{"formula": "bare (110)-oriented molybdenum surface", "case": "surface Mo atom (bonded to 10 Mo, and to 2 Si of the adsorbate; 0.2 Å above the adsorbate-free surface's top heavy atom) beside the adsorbed product of the step Si2H6 → SiH3* + SiH3*, coverage 0.89 per nm²", "xc": "r2SCAN ΔSCF on r2SCAN+rVV10 geometries", "remark": "its lab check passed, but had no case like this; the product may have lower forms", "BE(Mo 3d5/2) relative to the Fermi edge with single-line experimental calibration [eV]": 227.73, "Mo 3d5/2 binding energy shift relative to the substrate peak [eV]": -0.17, "initial-state contribution to the Mo 3d5/2 core-level shift relative to the substrate peak [eV]": -0.15, "final-state term of ΔEB(Mo 3d5/2) relative to the substrate peak [eV]": -0.02}